First-principles data

HSE06+SOC run on F3Ir [No. 167], electrons finished: Seebeck coefficient α for a doping density of 1e+18/cm³ at 900 K = -870 μV/K, Seebeck coefficient α for a doping density of 1e+19/cm³ at 900 K = -672 μV/K, Seebeck coefficient α for a doping density of 1e+20/cm³ at 900 K = -474 μV/K, Seebeck coefficient α for a doping density of 1e+21/cm³ at 900 K = -276 μV/K
r2SCAN+U run on CoO8W2Y [No. 3] finished: dNN(W–O) = 1.80 Å, dNN(Co–O) = 2.01 Å, dNN(Y–O) = 2.17 Å
HSE06+SOC run on LaSe2 [No. 14], holes finished: largest ratio of power factor to scattering time at 300 K = 30 ×10¹⁰ W/(m K² s), largest ratio of power factor to scattering time at 600 K = 58 ×10¹⁰ W/(m K² s), largest ratio of power factor to scattering time at 900 K = 81 ×10¹⁰ W/(m K² s)
r2SCAN run on Cu2O4Zn [No. 227] finished: average phonon wavenumber = 365 cm^-1, Debye temp. (from avg. phonon frequency) = 699 K, largest gap in the phonon spectrum = 35 cm^-1, phonon zero-point energy EZP = 67.8 meV atom⁻¹, constant-volume specific heat capacity at 298 K = 0.518 J/(g K)